Computed values

At the r²SCAN+U level, NiGeF₄ (Pmn2₁) shows a ΔHf of -2.1 eV atom⁻¹.

According to r2SCAN, Au₅Ge (Cmmm) has a ΔHf of 0.1 eV atom⁻¹.

At the r2SCAN level, Ti₄NiSb₂ (I4/mcm) shows a ΔHf of -0.5 eV atom⁻¹.

According to r2SCAN, Lu₂AlSi₂ (Immm) has a ΔHf of -0.7 eV atom⁻¹.